DFT results

MeSH adsorbed on Co(0001), with a full layer of H in fcc hollows, molecular adsorbate, areal density 1.19 nm⁻² by rev-vdW-DF2 (remark: not checked against measurements) -> energy of adsorption, negative when adsorption is favorable -0.29 eV
gaseous LuS⁺, singlet, cation of: lutetium monosulfide by ωB97X-D3(BJ) -> q_Hirshfeld(Lu) 1.33 e, q_Hirshfeld(S) -0.33 e
non-crystalline SiO2 carrying 4.1 OH per nm² of surface, surface Si atom (bonded to 3 O, and to O of the adsorbate; 1.8 Å below the adsorbate-free surface's top heavy atom) beside the adsorbed product of the step OH* + MeSO3H → O3SMe* + H2O, adsorption density 0.69 nm⁻² by r2SCAN+rVV10 (remark: one small patch, and a learned potential made the glass; the surface is metastable, as it has a lower form; the product may have lower forms) -> minimum Si–O bond length 1.59 Å, longest Si–O bond length 1.63 Å, surface–adsorbate Si–O bond length 1.67 Å
amorphous InGaZnO4 of low density (5.24 g/cm³), O atom (bonded to 1 In, 1 Ga and 1 Zn; 2.86 Å from the defect) at an O vacancy holding one H (charge -1; as H on metal; the missing O was bonded to 2 In and 1 Zn; nearest metals In at 1.6 Å, In at 1.8 Å, Zn at 2.2 Å, Zn at 2.6 Å and In at 3.4 Å) by LAK on r2SCAN geometries (remark: such values missed their lab check; a learned potential made the glass; metals trap two of the electrons, and in HSE06 such forms are almost never as stable as charge +1) -> ¹⁷O NMR quadrupolar coupling parameter C_Q 4.46 MHz